orthorhombic FeNiB2 (Pmn21, No. 31) by r2SCAN+rVV10 → electronic DOS in a window of about ±0.4 eV centered on the Fermi energy 0.417 states/eV per atom
orthorhombic WVO4 (Cmmm, No. 65), N_O (next to 2 V and 1 W), 1 in 16 by PBEsol (remark: not the ground state) → electronic DOS in a window of about ±0.4 eV centered on the Fermi energy 0.507 states/eV per atom, spin polarization around the Fermi energy 28.69 %, net spin magnetic moment per cell 6.221 Bohr magnetons, max. atomic spin moment ms 1.119 Bohr magnetons